Simulation summary

| crystal | case | theory | remark | result |
|---|---|---|---|---|
| amorphous In70Si30 oxide | - | r²SCAN+rVV10 | a learned potential made the glass | density 5.51 g/cm³ |
| amorphous Si56Y31B13 oxide | - | r²SCAN+rVV10 | a learned potential made the glass | density 3.28 g/cm³ |
| amorphous antimony-selenium-sulfur (40 at.% Sb, 28 at.% Se and 32 at.% S) | - | r²SCAN+rVV10 | a learned potential made the glass; this method failed its lab check; its conductivities tend to be low | Allen-Feldman thermal conductivity (100 K) 0.155 W/(m K); Allen-Feldman thermal conductivity (150 K) 0.169 W/(m K); Allen-Feldman thermal conductivity (200 K) 0.175 W/(m K); Allen-Feldman thermal conductivity (250 K) 0.179 W/(m K); Allen-Feldman thermal conductivity (400 K) 0.183 W/(m K); Allen-Feldman thermal conductivity (500 K) 0.184 W/(m K) |
| amorphous Si30.5Zr9.6O19.2N40.7 | - | r²SCAN with HSE06's shift | a learned potential made the glass | theoretical Tauc gap 3.588 eV; refractive index at 633 nm 2.093 |
| amorphous HfO2 | aluminum atom occupying a hafnium site, mean over sites | DFT-HSE06 | this method missed its lab check; a learned potential made the glass; only 3 of 6 sites gave a value | vertical level above valence band (charge 0 to -1) 2.86 eV; vertical level below conduction band (charge 0 to -1) 2.79 eV |
| amorphous Ta2O5 | interstitial Fe, mean over sites | DFT-HSE06 | this method failed its lab check; a learned potential made the glass | transition level above valence band (+3/+2) 2.05 eV; transition level below conduction band (+3/+2) 2.84 eV; transition level above valence band (+2/+1) 4.19 eV; transition level below conduction band (+2/+1) 0.70 eV; transition level above valence band (+1/0) 4.66 eV; transition level below conduction band (+1/0) 0.22 eV |
| amorphous Ge38As5Se49S8 | - | DFT-HSE06 | a learned potential made the glass | theoretical gap without tail states 1.987 eV |
| amorphous InGaZnO4 | niobium atom occupying a gallium site, mean over sites, Fermi level at the valence band's top, against bcc Nb and α-Ga | DFT-r2SCAN | the same calculation in HSE06 failed its lab check; a learned potential made the glass | formation energy (charge +2) -5.19 eV |
| amorphous (Al0.5Y0.28Sc0.13La0.09)2O3 | - | r²SCAN+rVV10 | a learned potential made the glass; this method failed its lab check; its conductivities tend to be low | Allen-Feldman thermal conductivity (600 K) 1.16 W/(m K) |
| amorphous Ta-doped SiO2 (16 cation % Ta) | - | DFT-HSE06 | a learned potential made the glass | theoretical gap with tail states 5.455 eV |
| amorphous B60N30C10 at 2.279 g/cm³ | - | r²SCAN+rVV10 | a learned potential made the glass | Young's modulus 235.043 GPa; mean coordination 3.553; mean bond length 1.569 Å; formation energy -0.415 eV/atom; pressure -1.616 GPa |
| amorphous B44H30Si26 at 1.751 g/cm³ | - | r²SCAN+rVV10 | a learned potential made the glass | Young's modulus 69.712 GPa; mean coordination 5.205; mean bond length 1.948 Å; formation energy 0.108 eV/atom; pressure -0.462 GPa |